First-principles data

Formula  Symmetry  Method  DOS within ~0.4 eV of EF [states/eV per atom]
CoGe2NiTiZr  Pm  r²SCAN-L  0.716